Calculated properties

Compound & Symmetry & System & Method & Remark & Electron affinity [eV] & measured \\
\hline
CdCl$_{2}$ & R$\bar{3}$m, #166 & 2D sheet, 2-layer-thick film & LDA & - & 4.7 & - \\
PbCdSSe & R3m, #160 & (11$\bar{2}$0) slab, 4.0 Å thick film & r2SCAN & - & 3.2 & - \\
ordered Sb$_{2}$S$_{1.5}$Se$_{1.5}$ & Pmn2$_{1}$, #31 & 2D sheet, layer count 1 & PBE0@PBE & doubtful & 3.8 & - \\
Li4NH & I41/a & (001) surface, 12.3 Å film & WC & - & 1.3 & - \\
InGaAlAs$_{3}$ & P3m1, #156 & (11$\bar{2}$0) slab, 8.2 Å thick film & LDA & - & 4.3 & - \\
SnCd$_{2}$Se$_{2}$Te & P$\bar{3}$m1, #164 & (11$\bar{2}$0) slab, 4.2 Å thick film & PBE+D3 & - & 3.9 & - \\
MgPbO$_{2}$ & P4mm, #99 & 2D sheet, layer count 1 & PBE+D3(BJ) & doubtful & 1.7 & - \\
AlCl3 & C2/m & sheet, 4 layers & PBE+D3(BJ) & - & 2.6 & - \\
GaAl2As3 & I-4m2 & (100) surface, 4.0 Å film & PBEsol & - & 3.8 & - \\
ordered W$_{0.5}$Mo$_{0.5}$Te$_{2}$ & Pmma, #51 & 2D sheet, 3-layer-thick film & HSE06@PBE & - & 3.5 & - \\
ScYN2 & P4/mmm & (110) surface, 9.4 Å film & PBE & - & 3.0 & - \\
wurtzite BN & - & (11$\bar{2}$0) slab, 11.5 Å thick film & r2SCAN & - & 2.4 & BN (cubic, F-43m): electron affinity = -0.3 eV \\
MgSn3O4 & - & sheet & LDA & doubtful & 3.1 & - \\
ZB GaAs & - & (110) slab, 16.1 Å thick film & PBEsol & - & 4.1 & electron affinity = 4.07 eV (single crystal, (110) face, photoelectric threshold minus gap) \\
Al$_{3}$Sb$_{2}$P & I$\bar{4}$m2, #119 & (100) slab, 8.5 Å thick film & PBE & - & 4.2 & - \\
VCrBr$_{5}$Cl & - & 2D sheet & HSE06 & doubtful & 4.8 & - \\
theta-Al$_{2}$O$_{3}$ & - & (100) slab, 5.8 Å thick film & PBE & - & 2.8 & Al2O3 (phase not stated): electron affinity = 1 eV \\
vacancy-ordered double perovskite Cs$_{2}$HfCl$_{6}$ & - & (111) slab, 17.8 Å thick film & PBE & - & 2.5 & - \\
M-YTaO4 & C2/c & (010) surface, 11.1 Å film & PBE & - & 3.4 & - \\
beta-Ge$_{3}$N$_{4}$ & - & (0001) slab, 7.8 Å thick film & PBEsol & - & 5.4 & - \\
Sb$_{2}$Te$_{3}$ & Pnma, #62 & 2D sheet, layer count 1 & optB86b-vdW & - & 4.1 & - \\
HfZrSn$_{2}$N$_{4}$Cl$_{4}$ & - & 2D sheet & PBE & doubtful & 6.0 & - \\
ordered Sr$_{0.5}$Ca$_{0.5}$H$_{2}$ & - & (010) surface slab, ~14 Å thick, indexed on the ordered crystal's axes, outermost H replaced by Cl & PBE & - & 2.5 & - \\
3R-AgInO$_{2}$ & - & (11$\bar{2}$0) slab, 4.9 Å thick film & PBEsol & - & 4.5 & - \\
wurtzite GaP & P63mc & (11-20) surface, 9.6 Å film & PBEsol & - & 4.0 & GaP (F-43m): electron affinity = 4 eV (300 K) \\
Ta$_{2}$O$_{5}$ & Cmmm, #65 & (010) slab, 13.1 Å thick film & PBE0@PBE & - & 3.8 & Ta2O5 (phase not stated): electron affinity = 3.3 eV \\
InGa3C3 & P-6m2 & (11-20) surface, 3.4 Å film & WC & - & 4.0 & - \\
Zn$_{6}$As$_{3}$BrCl$_{2}$ & P31m, #157 & (10$\bar{1}$0) slab, 6.2 Å thick film & PBEsol & - & 4.0 & - \\
wurtzite ZnSe & - & (10$\bar{1}$0) slab, 3.4 Å thick film & PBEsol & - & 3.4 & ZnSe (cubic, F-43m): electron affinity = 4.09 eV \\
SiO$_{2}$ & Pna2$_{1}$, #33 & (100) slab, 5.1 Å thick film & PBE & - & 2.8 & SiO2 (amorphous): electron affinity = 0.9 eV (300 K, approximate) \\
ordered Ge$_{0.5}$Si$_{0.5}$O$_{2}$ & Cmmm, #65 & (010) slab, 12.2 Å thick film & HSE03 & - & 4.9 & - \\
CsGaSe$_{3}$ & P2$_{1}$/c, #14 & (010) slab, 12.8 Å thick film & PBEsol & - & 2.5 & - \\